[PBEsol on r2SCAN geometries] Ti2AlN (P63/mmc), Fe migration by the interstitial mechanism: magnetic moment of Fe at the transition state = 1.20 Bohr magnetons
[HSE06] N-on-O substitutional defect near the amorphous HfO2/amorphous InGa3Zn2O8 heterointerface, site in the amorphous HfO2 film, 5.5 Å off interface 1, CN = 4 (Hf) (remark: one site in one model): total spin magnetic moment (q = +3) = 2 Bohr magnetons, minimum bond length at the N atom (N–O bond), charge state +3 = 1.248 Å, Q(N) from IAO analysis, charge state +3 = -0.09 e, largest atomic Hirshfeld spin population, on N, charge state +3 = 1.17 Bohr magnetons
[r2SCAN ΔSCF on r2SCAN+rVV10 geometries] monoclinic HfO2(-111) fluorinated to 18.3 F atoms/nm², Si atom (bonded to 3 H and N) of intact adsorbed SiH3(NiPr2), adsorbed at a surface density of 0.76 × 10¹⁴ per cm² (remark: not checked against measurements; the surface is metastable, as it has a lower form; a bond of the surface opens): Si 2p3/2 core-level shift with respect to gaseous SiH3(NiPr2) (its Si bound to 3 H and N) = 0.42 eV, initial-state contribution to the Si 2p3/2 core-level shift relative to Si bonded to 3 H and N in gaseous SiH3(NiPr2) = 1.60 eV, screening (final-state) component of the Si 2p3/2 XPS shift relative to Si bonded to 3 H and N in free SiH3(NiPr2) molecules = -1.18 eV
[r2SCAN] near-interfacial nitrogen vacancy in the Si3N4/GaN(1-100) system, site in the amorphous Si3N4 film, 3.5 Å off interface 2, CN = 3 (Si) (remark: one site in one model; one charge is only metastable; the defect moves or rebonds away from this site; the same calculation in HSE06 missed its lab check): E(+1/-1) − EV, with EV of GaN = 2.61 eV
[ωB97X-D3(BJ)] addition reaction WOCl4 + H2S → W(OH)(SH)Cl4 in the gas phase: product H-S distance for the bond that was broken = 4.13 Å, H–S Mayer bond order in the product (broken bond) = 0.00, interatomic distance R(W-S) of the newly created bond in the product = 2.34 Å, Mayer bond order (MBO) of the newly formed W–S bond in the product = 1.26, interatomic distance R(H-O) of the newly created bond in the product = 0.97 Å, Mayer bond order (MBO) of the newly formed H–O bond in the product = 0.91
[ωB97M-V/SMD//B3LYP-D4] Si–O bond breaking by HF2⁻ in aqueous solution for Si(CH2OH)(OH)2–OSiH3, a cluster model of a low-k dielectric film or silane monolayer, 3 additional explicit water molecules, 1 M etchant, associative mechanism (remark: this method missed its lab check): G_rel of the reactant complex (RC) at 25 °C, with the infinitely separated reactants set to zero = 10.5 kJ/mol, ΔG‡(TS1) vs. separated reactants (Si–F formation, 25 °C) = 38.3 kJ/mol, ΔG(INT) vs. separated reactants (adduct, 25 °C) = 25.0 kJ/mol, relative Gibbs energy of TS2 (Si-O cleavage and H transfer, 25 °C, separated reactants = 0) = 41.1 kJ/mol, product-complex free energy at 25 °C, referenced to the free reactants = 16.2 kJ/mol
[optB88-vdW//rev-vdW-DF2] the reaction Al(C2H5)3* → Al(C2H5)2* + C2H5* on Al/Sc-terminated Al3Sc(111) precovered with 2.5 (Cp) per nm², 2.03 nm² cell (remark: the same calculation in rev-vdW-DF2 missed its lab check on clean surfaces' barriers; the surface itself rearranges): forward activation barrier from the adsorbed reactant = 0.33 eV
[TASK on r2SCAN geometries] InGaZnO4 (R3m) with Sc on 11.1% of the Zn sites (1.4×10²¹ cm⁻³), crystal with Ga and Zn in separate layers, periodic array of neutral dopants, at the undoped r2SCAN lattice, no spin-orbit coupling (remark: not checked against measurements): n/ND = 1
[LDA] rock salt Al0.75Sc0.25N with C on 2.08% of the anion sites and O on 2.08% of the anion sites, 0 GPa, Al36Sc12CN46O quasirandom supercell, single configuration (remark: the same calculation in r2SCAN+rVV10 missed its lab check): total energy relative to the wurtzite structure = 63.1 meV per formula unit
[ωB97X-D3(BJ)] homogeneous gas reaction Nb(CH3)3Cl2 + Cl → Nb(CH2)(CH3)2Cl2 + HCl (abstraction by Cl): Δ‡S at 298 K and 1 bar (doublet PES, referenced to separated reactants) = -110.6 J/(mol K), ZPE correction to the doublet barrier height measured from the isolated reactants = -17.0 kJ/mol
[DD-PBE0 on HSE06 geometries] zircon (ZrSiO4), oxygen divacancy (VO–VO), charge +1, spin 1/2, about C2v symmetry, nucleus: Zr with 6 O at 2.11 to 2.23 Å, 2.95 Å from the atom with the most spin (remark: not checked against measurements): ⁹¹Zr quadrupole coupling constant CQ = -40.0 MHz
[HSE06 on r2SCAN+rVV10 geometries] cation–anion codoped Pca2₁ ZrO2 (Al on 3.12% of cation sites, Cl on 1.56% of anion sites), mechanically free, single SQS configuration Zr31AlO63Cl, uniform polarization flip, spacer layers turn polar and polar layers turn into spacers: computed band gap (at the transition state) = 5.70 eV
[LDA] 4-layer GaSe stack with AbbA BaaB AbbA BaaB stacking, bottom-up stacking notation, uppercase anions (remark: not checked against measurements): interlayer spacing between layers 1 and 2 from the bottom (nearest atomic planes) = 3.141 Å, interlayer spacing between layers 2 and 3 from the bottom (nearest atomic planes) = 3.140 Å, interlayer spacing between layers 3 and 4 from the bottom (nearest atomic planes) = 3.141 Å
[HSE06-D3(BJ)//r2SCAN+rVV10] clean (11-20)-oriented AlN surface, reaction Si2H6(g) → SiH3* + SiH3* (dissociative adsorption; SiH3 goes to the N atom and SiH3 to the Al atom) at two bonded surface atoms (bare Al and bare N), 1.07 nm² surface cell (remark: not checked against measurements): energy of adsorption of the unreacted species (exothermic taken as negative) = -2.02 eV, energy change on forming the product from the separated reactants = -2.56 eV
[PW6B95-D3(BJ)//ωB97X-D3(BJ)] gaseous IrO(hfac)(CO), hfac: hexafluoroacetylacetonate (remark: the singlet is spin-contaminated, so the true gap may be twice this; strong spin-orbit coupling is left out): S–T gap (E_singlet − E_triplet) = 27.3 kJ/mol
[PBEsol] Ru(0001) (clean), band of the antisymmetric C-H stretch of CH2 bonded to C and three Ru (one mode per cell) at the reacting site after the step ZnEt* → Zn* + Et* (earlier: ZnEt2 dissociates at its bond to Et), 1.0 nm² supercell (remark: such values missed their lab check in r2SCAN+rVV10; the product may have lower forms): harmonic frequency ω = 2192 cm⁻¹
[HSE06] periclase (magnesia), Sc–vacancy complex (ScMg–VMg), charge 0, spin 1/2, about Cs symmetry, nucleus: O with 5 Mg at 2.00 to 2.06 Å, 3.06 Å from the atom with the most spin, mean of 2 alike (remark: HSE06, which gave the structure, may spread the hole too far): ¹⁷O principal hyperfine coupling constant (smallest in magnitude) = 2.01 MHz, intermediate-magnitude principal value of the ¹⁷O hyperfine tensor = 2.03 MHz, largest-magnitude principal value of the ¹⁷O hyperfine tensor = -14.4 MHz, core contribution to the ¹⁷O Fermi contact term = 4.43 MHz
[r2SCAN] H_O (one H on an O site) in amorphous In-Hf-Zn oxide with In:Hf:Zn = 3:1:2, q = -1, H–Zn = 1.52 Å, nearest O at 2.54 Å from H (remark: a learned potential made the glass; this method's wavenumbers just missed their lab check): ω_max of H (harmonic) = 1919 cm⁻¹, Bader charge of the hydrogen atom = -0.37 e
[PW6B95-D3(BJ)//ωB97X-D3(BJ)] the gas-phase protolysis W(CH3)5(OH) + H2O → W(CH3)4(OH)2 + CH4 (remark: the same calculation in ωB97M-V missed its lab check on transition metals' reaction enthalpies): heat of reaction ΔH at 298 K = -128.7 kJ/mol
[DD-RSH-CAM] ordered Hf0.5Zr0.5O2 (P21), interstitial Pt (Pt_i), atomically ordered alloy (remark: the guest may have taken a host atom's site): shortest Pt–Hf bond length, q = -2 = 2.44 Å, shortest Pt–Zr bond length, q = -4 = 2.41 Å
[r2SCAN+rVV10] vitreous ZnSnO3, reaction Zn-O + H2O → Zn-OH + H-O of one molecule with one Zn-O bond, at the bond giving the lowest saddle point located (remark: barely checked against measurements; a learned potential made the glass; probably about 0.2 eV too low, to judge by coupled cluster on molecules; the search is unsure in glasses with a metal): reaction barrier measured from the molecule's most stable state beside the bond = 0.46 eV
[ωB97M-V/SMD//B3LYP-D4] Ge-Ge bond oxidation by HO2⁻ in water (Ge cluster model GeH2(GeH3)-GeH3), 6 extra explicit waters, c(etchant) = 1 mol/L, oxidation in one step (remark: this method missed its lab check; probably too high, as this functional overestimates saddles with a long O-O bond): GTS − G_reactants (separated reactants) for making 2 Ge-O bonds and breaking Ge-Ge and O-O, at 25 °C = 123.7 kJ/mol
[rev-vdW-DF2] CC(O)CHC(CF2)O* dissociating to CCCHC(CF2)O* + O* on Al/Cu-terminated θ-CuAl2(101) (remark: this method missed its lab check): forward activation barrier from the adsorbed reactant = 0.80 eV
[ωB97M-V//ωB97X-D3(BJ)] In(CH3)3 + GeH4 → InH(CH3)2 + GeH3CH3 (gas-phase ligand exchange) (remark: not checked against measurements): enthalpy barrier at 298 K with respect to the free reactants on the singlet potential energy surface = 142.9 kJ/mol